Computed values

compound; symmetry; case; theory; density of states N(E) averaged over approximately EF ± 0.4 eV [states/eV per atom]; spin polarization ratio near the Fermi energy [%]; total spin magnetic moment of the cell [Bohr magnetons]; largest atomic spin magnetic moment [Bohr magnetons]
Ti2MoBi; P4/mmm; Mn substituting for Ti, 1 in 16; DFT-PBEsol; 0.778; 1.96; 3.259; 3.107